Simulation summary

DFT-PBEsol gives Al2C4Nb3Ti3 in P3m1, No. 156 an E_f of -0.75 eV atom⁻¹.
PET-OMat-S (machine-learned potential) gives AgAuTe in Cmcm, No. 63 (remark: doubtful: it relaxed to a cell whose proportions differ from the given one's by over 8%) an E_f of 0.00 eV atom⁻¹.